Simulation summary

- single gas-phase pair of neutral K and Nb atoms, spin-polarized (unrestricted), lowest state found: scalar-relativistic LDA (remark: unlike r2SCAN's) twice the total spin projection (2S_z) at 0.3 Å 4, twice the total spin projection (2S_z) at 0.35 Å 2, twice the total spin projection (2S_z) at 0.6 Å 0.00, twice the total spin projection (2S_z) at 2 Å 4
- the gas-phase dissociation BiI3 → BiI2 + I: B2GP-PLYP-D3(BJ)//ωB97X-D3(BJ) (remark: not checked against measurements) BDE(0 K) 1.98 eV